{"formula": "Si2CGe", "sg": "Cmm2", "case": "As substituting for Ge (site 2 of 2), 25% As", "xc": "DFT (PBEsol)", "density of states within about 0.4 eV of the Fermi energy [states/eV per atom]": 0.146}
{"formula": "intermetallic Fe₃Ir", "sg": "Fm3̄m", "case": "Mn_Fe (next to 8 Fe), on 1 of 24 sublattice sites", "xc": "PBEsol+DMFT", "max. long-lived d moment (PM state) [μ_B]": 3.280, "maximum instantaneous local moment of a d shell [μ_B]": 3.528}
{"formula": "GeN₂Zn", "sg": "I4̄2d", "case": "(110) surface, t_film = 6.4 Å", "xc": "hybrid DFT (HSE06)", "E_vac − E_CBM [eV]": 3.83}
{"formula": "Sc6Te3SeS2", "sg": "C2/m", "xc": "DFT (LDA)", "density of states within about 0.4 eV of the Fermi energy [states/eV per atom]": 0.506}
{"formula": "barium magnesium lead oxide Ba₆MgPbO₂", "sg": "Fm3̄m", "xc": "DFT (PBEsol)", "bulk modulus K [GPa]": 34}
{"formula": "FHNiO", "sg": "R3m", "case": "Pd_Ni, on 1 of 7 sublattice sites", "xc": "hybrid DFT (HSE06)", "remark": "doubtful: the run may have ended in a false, metastable or unconverged electronic or spin state", "calculated largest spacing between adjacent energy levels near the Fermi level [eV]": 3.681, "calculated highest occupied to lowest unoccupied eigenvalue gap [eV]": 3.681, "cell spin magnetic moment [μ_B]": 10}
{"formula": "silver copper fluoride Ag₃CuF₈", "sg": "R3̄m", "case": "Zn_Cu, on 1 of 4 sublattice sites", "xc": "DFT (PBEsol)", "calculated highest occupied to lowest unoccupied eigenvalue gap [eV]": 0.000}
{"formula": "niobium vanadium oxide NbVO₅", "sg": "P4/nmm", "case": "(100) surface, t_film = 16.9 Å", "xc": "HSEsol", "calculated energy gap [eV]": 3.01}
{"formula": "calcium magnesium cobalt sulfide Ca₄Mg₃CoS₈", "sg": "Fmm2", "xc": "hybrid DFT (HSE06)", "maximum local spin moment [μ_B]": 2.527}
{"formula": "HfZrTi2Si8", "sg": "Pm", "case": "neutral Ti vacancy (site 2 of 2), 24-atom cell", "xc": "optB88-vdW", "density of states within about 0.4 eV of the Fermi energy [states/eV per atom]": 0.302}
{"formula": "CsCl-type RuSi", "sg": "Pm3̄m", "case": "Re_Si, on 1 of 16 sublattice sites", "xc": "DFT (r2SCAN)", "a [Å]": 2.929, "average distance from the impurity site to the 8 nearest atoms [Å]": 2.584, "ΔV/V (per-atom volumes) [%]": 1.534}
{"formula": "ZrHf2Se3S3", "sg": "Cm", "xc": "SevenNet-0+D3(BJ) (machine-learned potential)", "cell volume per atom [Å3/atom]": 22.9}
{"formula": "intermetallic RuIr₃", "sg": "P4/mmm", "case": "Au_Ir (next to 8 Ir and 4 Ru), on 1 of 24 sublattice sites", "xc": "hybrid DFT (HSE06)", "substitutional energy [eV]": 1.59}
{"formula": "tantalum tungsten molybdenum sulfide TaW₂MoS₈", "sg": "P1", "case": "S_W× (site 1 of 2), 24-atom supercell", "xc": "rVV10", "density of states within about 0.4 eV of the Fermi energy [states/eV per atom]": 0.197}
{"formula": "intermetallic ScZn₂Ga₂", "sg": "I4/mmm", "xc": "DFT (r2SCAN)", "cell volume per atom [Å3/atom]": 16.8}
{"formula": "AgAuSnTiTe4", "sg": "C2", "xc": "DFT (r2SCAN)", "mixing energy relative to Ag₂SnTiTe₄ and Au₂SnTiTe₄ in the Fmm2 structure [meV/atom]": 0.978}
{"formula": "MoNNa₅O₄", "sg": "Cmcm", "xc": "hybrid DFT (HSE06)", "calculated largest spacing between adjacent energy levels near the Fermi level [eV]": 4.160, "calculated highest occupied to lowest unoccupied eigenvalue gap [eV]": 4.160}
{"formula": "magnesium zinc mercury fluoride Mg₂ZnHgF₄", "sg": "P2/m", "xc": "r²SCAN+SOC", "calculated energy gap [eV]": 0.00}
{"formula": "intermetallic Pd₄CuAl₃", "sg": "P4/mmm", "case": "(110) surface, t_film = 6.4 Å", "xc": "hybrid DFT (HSE06)", "calculated energy gap [eV]": 0.00}
{"formula": "BaUTe4", "sg": "C2/m", "case": "(100) surface, 18.4 Å film", "xc": "DFT (PBEsol)", "E_surf [J/m²]": 0.42}
{"formula": "BaO₈P₂Si", "sg": "C2/m", "case": "S_O (4-fold site), on 1 of 24 sublattice sites", "xc": "vdW-DF-cx", "remark": "doubtful: it includes the strain energy of another functional's geometry", "substitutional energy [eV]": 3.32}
{"formula": "Mg3CdSn2O8", "sg": "Imm2", "case": "neutral O vacancy (next to 3 Mg and 1 Sn), 28-atom cell", "xc": "hybrid DFT (HSE06)", "calculated largest spacing between adjacent energy levels near the Fermi level [eV]": 2.282, "calculated highest occupied to lowest unoccupied eigenvalue gap [eV]": 2.282}
{"formula": "manganese iron boride Mn₂FeB₂", "sg": "P4/mbm", "xc": "optB86b-vdW", "density of states within about 0.4 eV of the Fermi energy [states/eV per atom]": 0.804, "near-E_F spin polarization [%]": 19.65, "maximum local spin moment [μ_B]": 1.785}
{"formula": "CGe₆Si₃", "sg": "Cm", "case": "Bi_Ge (site 3 of 6), on 1 of 18 sublattice sites", "xc": "DFT (r2SCAN)", "substitutional energy [eV]": 1.95}
{"formula": "LaZnSi", "sg": "P63/mmc", "case": "(11-20) surface, 4.2 Å film", "xc": "hybrid DFT (HSE06)", "work function Φ [eV]": 3.14}
{"formula": "Zr3Pd4Sb4", "sg": "P1", "case": "neutral Zr vacancy (8-fold site), 33-atom cell, from the pure elements", "xc": "DFT (r2SCAN)", "formation energy [eV]": 2.42}
{"formula": "TaMoCo5Al", "sg": "Amm2", "case": "neutral Co-on-Mo antisite, 32-atom cell", "xc": "r²SCAN+rVV10", "remark": "doubtful", "maximum local spin moment [μ_B]": 2.025}
{"formula": "zirconium palladium arsenide ZrPd₅As", "sg": "P4/mmm", "case": "V_Zr×, 28 atoms per supercell, pure elements as reference", "xc": "hybrid DFT (HSE06)", "remark": "doubtful: it includes the strain energy of another functional's geometry", "formation energy [eV]": 3.31}
{"formula": "scandium nickel aluminum silicide Sc₃NiAl₃Si₂", "sg": "P6̄2m", "xc": "DFT (LDA)", "density of states within about 0.2 eV of the Fermi energy [states/eV per atom]": 0.455}
{"formula": "iron silicide Fe₈Si", "sg": "I4/mmm", "case": "(110) surface, t_film = 10.3 Å", "xc": "hybrid DFT (HSE06)", "magnetization M [μB per atom]": 2.54}
{"formula": "Sr2PtSn6", "sg": "P-3m1", "case": "(0001) surface, 18.0 Å film", "xc": "DFT (PBEsol)", "remark": "doubtful: the cells may differ in a second way, such as a distortion that only some of them made, so their differences needn't come from the stated change", "E_surf [J/m²]": 0.73}
{"formula": "GeS₄Sn", "sg": "I4̄", "xc": "DFT (PBEsol)", "a [Å]": 5.692, "unit cell dimension c [Å]": 9.419, "ρ_calc [g/cm³]": 3.478, "average nearest-neighbor distance [Å]": 2.262, "average distance between S and its 2 nearest neighbours [Å]": 2.324}